Computed values

GaMnPd2 (#225), on the lattice of Co2MnGa; r2SCAN-L; theoretical band gap: 0.0 eV
La2Ni3 (Cmce), -1% uniaxial strain along [001]; DFT (LDA); theoretical band gap: 0.0 eV
Sn2PbSrO6 (#132); evGW0@r2SCAN; theoretical band gap: 3.8 eV
CrMgF5 (#15), spins up-up-down-down; r2SCANh; theoretical band gap: 4.3 eV
PuSe2 (#129), +0.5% biaxial strain in the (001) plane; TASK; theoretical band gap: 0.0 eV
FeLaC2 (#9); DFT-PBEsol; theoretical band gap: 0.0 eV
ordered Mo0.5W0.5Pt2 (#12), +1.6% biaxial strain in the (100) plane; WC; theoretical band gap: 0.0 eV
Ru4OsCrTa6 (#71); optB86b-vdW; theoretical band gap: 0.0 eV